Simulation summary

Calculations on the OH(a) → H(a) + O(a) dissociation step on the Si-terminated NbSi2(10-12) facet with harmonic transition-state theory on r2SCAN+rVV10//rev-vdW-DF2 (remark: the same calculation in rev-vdW-DF2 missed its lab check on barriers; the surface itself rearranges) yield a log10 of the backward rate constant in site⁻¹ s⁻¹ at 300 °C and unit coverages of -0.7.
Calculations on wurtzite AlN containing 33.3 at.% lutetium relative to total cations ((0001) monodomain film, in-plane biaxial strain -2%, a single quasi-random Al32Lu16N48 configuration) with DFT-r2SCAN (remark: the same calculation in r2SCAN+rVV10 missed its lab check) yield a substrate-clamped piezoelectric constant d33,f in the out-of-plane direction of 5.65 pm/V.
With ωB97M-V//ωB97X-D3(BJ), we obtain for the ionizing electron–Cu(CO)3 collision producing Cu(CO)2 + CO⁺ + 2e in the gas phase (remark: not checked against measurements) a thermodynamic threshold energy at 0 K of 15.04 eV.
Calculations on wurtzite Al0.67Sc0.33N with Mg on 4.17% of the cation sites and Hf on 4.17% of the cation sites (stress-free, one quasi-random Al28Sc16Hf2Mg2N48 cell) with DFT (LDA) yield a longitudinal wave velocity along the c axis at constant electric displacement of 7.80 km s⁻¹.
With DFT-r2SCAN, we obtain for S substituting for Al in an off-center position in aluminum (Al) (space group #225) (remark: not checked against measurements) a relative formation energy of S (most stable site = 0) of 0.00 eV.
Calculations on H-covered Ni(100) at a coverage of 12.5 H atoms/nm², starting from the clean surface (surface unit cell of 0.96 nm²) with r2SCAN+rVV10 (remark: from a provisional projection) yield a mean H-Ni ICOHP for added H bonded to 4 Ni of -1.18 eV and an avg. H-Ni bond order from ICOBI, added H on 4 Ni of 0.16.
With optB88-vdW//rev-vdW-DF2, we obtain for the reaction WO(OH)* → WO* + OH* on W(110) (remark: this method puts whole depositions too far uphill) a ΔE_r (each adsorbed species calculated separately) of 0.78 eV.
With CCSD(T)//ωB97X-D3(BJ), we obtain for the gas-phase dissociative electron attachment e⁻ + FeMe → Fe⁻ + CH3 (remark: not checked against measurements; spin-contaminated) a thermodynamic threshold energy at 0 K of 1.77 eV.
With transition-state theory on r2SCAN+rVV10, we obtain for the reaction [C6H6N]* + Mo(C6H6)2 → [C6H6N]Mo(C6H6)* + C6H6 at a full inhibitor layer of aniline (bound by aniline + OH* → C6H6N* + H2O; 4.5 per nm²) on amorphous Al2O3 with 7.2 OH/nm² (1.11 nm² supercell, gas pressure 10 Pa) (remark: not checked against measurements; a higher saddle may lie on the way; from a constrained structure, not a true saddle; one patch of a glass that a learned potential made; the slab has a lower form; with estimated vibrations) an activation energy of the reaction from the adsorbed state, from the local Arrhenius slope at 250 °C of 5.39 eV, a log₁₀ of the Arrhenius prefactor for the surface reaction starting from the adsorbed state, in s⁻¹, at 250 °C of 13.5, a log10(k/s⁻¹) from the adsorbed state at 250 °C of -38.5 and a log10 of the rate constant of the reverse reaction in s⁻¹ at 250 °C of -15.3.
Calculations on an O vacancy near the interfaces of HfO2 over SiO2 on Si(001) (0.1 Å into the amorphous HfO2 from interface 2, the first interface of SiO2 with HfO2, total charge +1, reaction: H in the O vacancy → the vacancy + H on a nearby anion) with HISS + transition-state theory with a kT/h prefactor (remark: one path at one site in one model; not checked against measurements) yield a lg(k_f/s⁻¹), ZPE-corrected, at 125 °C of -13.1 and a lg(k_f/s⁻¹), ZPE-corrected, at 400 °C of -2.3.
Calculations on Si (space group Fd-3m) (under a constant hydrostatic pressure of 4 GPa, in tension along [100], other stresses relaxed, stress and strain counted from the hydrostatic state) with RPBE yield a true stress at 15% elongation of 20.5 GPa, a true stress at 17.5% elongation of 23.5 GPa, a true stress at 20% elongation of 26.0 GPa, a true stress at 22.5% elongation of 27.5 GPa, a true stress at 25% elongation of 28.0 GPa and a true stress at 26.2% elongation of 27.5 GPa.
Calculations on the gas-phase reaction ZnH2 → Zn + H2 with ωB97M-V//PBE0-D3(BJ) (remark: not checked against measurements; spin-contaminated) yield a H_TS − H_reactants at 298 K, single step of 335.6 kJ mol⁻¹, a single-step Gibbs free energy barrier at 298 K and 1 bar of 329 kJ mol⁻¹, a single-step Gibbs free energy barrier at 500 K and 1 bar of 325 kJ mol⁻¹ and a single-step Gibbs free energy barrier at 700 K and 1 bar of 321 kJ mol⁻¹.
Calculations on an added O atom (bonded to 2 Hf at 2.03 to 2.17 Å and 2 Ti at 2.07 to 2.51 Å; 2.0 Å into the monoclinic HfO2(010) from the electrode's outer plane) at interstitial O (2.0 Å into the monoclinic HfO2(010) from the electrode's outer plane) in a stack of MIM structure with a monoclinic HfO2(010) dielectric, TiN(001) electrodes and 3.7 × 10¹⁴ cm⁻² of excess O with PBEsol ΔSCF on r2SCAN geometries (remark: atoms' shifts narrowly missed their lab check; one small model of the interface; includes a wider rearrangement of the stack; the shift's zero is unsure by a few tenths of an eV) yield an oxygen 1s core-electron binding energy relative to its average between 3 and 5.5 Å from the metal in defect-free monoclinic HfO2(010) of -0.63 eV, an initial-state binding-energy shift ΔE_init of O 1s w.r.t. the site average in pristine m-HfO2(010) at a distance of 3 to 5.5 Å from the metal of -0.10 eV and a final-state term of ΔE_B(O 1s) relative to the mean E_B at 3–5.5 Å from the metal in defect-free monoclinic HfO2(010) of -0.53 eV.
Calculations on an In atom (bonded to 6 O at 2.13 to 2.36 Å) in amorphous indium zinc oxide with an atomic In:Zn ratio of 2:1 (defect-free, melt-quenched sample 2) with r2SCAN with semicore states (remark: such values missed their lab check, which had only other elements; a learned potential made the glass) yield a QCC C_Q for In-115 of -225 MHz.
With rev-vdW-DF2//r2SCAN+rVV10, we obtain for the reaction N-Hf(NH2)2(NMe2)* + NH3 → N-Hf(NH2)3* + HNMe2 (co-reactant's ligand exchange; following N-H* + Hf(NMe2)4 → N-Hf(NMe2)3* + HNMe2 and then N-Hf(NMe2)3* + NH3 → N-Hf(NH2)(NMe2)2* + HNMe2 and then N-Hf(NH2)(NMe2)2* + NH3 → N-Hf(NH2)2(NMe2)* + HNMe2; the grafted Hf is bonded to one N, one NH and one NH2 of the surface) on beta-Si3N4 (0001) surface, 6.0 NH2/nm² + 6.0 NH/nm² (surface cell area 1.50 nm²) (remark: r2SCAN+rVV10 missed its lab check on barriers) a barrier height referenced to the adsorbed state of 0.83 eV, a transition state energy with respect to the isolated reactants of 0.14 eV, a reverse barrier from the adsorbed products of 0.53 eV and an E_a,overall incl. desorption (largest energy increase from any state to a later one) of 0.91 eV.
With optB88-vdW//rev-vdW-DF2, we obtain for the step Al(N(CH3)2)(CH3)2* → Al(CH3)2* + N(CH3)2* on the Al/Sc-terminated Al3Sc(111) surface (remark: the same calculation in rev-vdW-DF2 missed its lab check) an E_TS − E_IS, with the adsorbed reactant as initial state of 0.66 eV and a transition-state energy referenced to the vapor-phase reactant of -1.05 eV.
With rev-vdW-DF2//r2SCAN+rVV10, we obtain for the reaction HF(g) → F(surface) + 1/2 H2(g) on Mo(110), with half a layer of O in threefold hollows (2×1), after adsorbing 7.2 F per nm² (1.12 nm² cell) (remark: r2SCAN+rVV10 missed its lab check; a rebuilt layer, which a real surface needn't reach) an integral reaction energy at this coverage, averaged from zero coverage of -1.00 eV.
Calculations on gaseous SiMe3(OPh) (name: trimethyl(phenoxy)silane) with r2SCAN-D4//ωB97X-D3(BJ) (remark: not checked against measurements) yield a first vertical ionization energy of 8.32 eV and an adiabatic ionisation energy of 7.71 eV.
Calculations on F⁻ production by DEA to gas-phase GeF2 with GeF as the neutral fragment with ωB97M-V//ωB97X-D3(BJ) (remark: not checked against measurements) yield a thermodynamic threshold energy at 0 K of 2.30 eV.
Calculations on the point defect Gd_Hf in monoclinic hafnium dioxide (space group #14) with r2SCAN with HSE06 band edges + a polaron self-interaction correction (remark: a charge may not be stable; the host's gap may be too narrow; the carriers probably lie mostly on the host's atoms; this method missed its lab check; 4f levels left out) yield a (0/−1) CTL above the VBM of 0.73 eV and a (0/−1) CTL below the CBM of 4.95 eV.
Calculations on an H atom (neighbours Ga at 1.84 Å (which has 3 O), Ga at 1.87 Å (3 O), Zn at 2.01 Å (4 O); nearest O at 2.80 and 2.80 Å) at an O vacancy holding one H (charge +1; as H on metal; the missing O was bonded to 2 Ga and 1 Zn; nearest metals Zn at 1.9 Å, Ga at 1.9 Å, Ga at 1.9 Å, Ga at 3.2 Å and Ga at 3.4 Å) in amorphous In-Ga-Zn oxide (In:Ga:Zn = 1:1:4) with LAK on r2SCAN geometries (remark: such values missed their lab check, which had only other elements; a learned potential made the glass) yield a quadrupolar coupling C_Q(²H) of -0.037 MHz and an electric field gradient asymmetry parameter of 0.80.
With DFT (LDA), we obtain for wurtzite Al0.75Sc0.25N with La on 2.08% of the cation sites (stress-free, one quasi-random Al35Sc12LaN48 cell, single domain) (remark: the same calculation in r2SCAN+rVV10 missed its lab check) a piezoelectric coefficient d33 of 18.6 pm/V, a piezoelectric coefficient d31 of -7.0 pm/V, a piezoelectric coefficient d15 of -3.9 pm/V and a clamped-film piezoelectric coefficient d33,f along c of 10.59 pm/V.
With DFT-r2SCAN, we obtain for the fcc Cu(111)/Cl/fcc Cu(111) junction with 12 Cl atoms per nm² (stack order bottom → top, close-packed atomic rows parallel, both electrodes aligned) (remark: an idealized interface) a σ_Bader(Cl) of -6.3 e/nm².
With r2SCAN+rVV10, we obtain for the etch step (*Ge)2(*GeF)SiF + H(g) → (*Ge)(*GeF)SiHF + *Ge• (H• breaking the Si-Ge back bond, from the Si side) on (2×1) Si0.5Ge0.5(100) with one fluorine atom chemisorbed on each atom of the surface dimers (at a site with one Si that starts bonded to F at 1.59, Ge at 2.38, Ge at 2.38 and Ge at 2.46 Å, whose 2.38 Å bond breaks, 1.22 nm² cell) (remark: one random arrangement of the alloy) a product Si-H bond length (new bond) of 1.48 Å.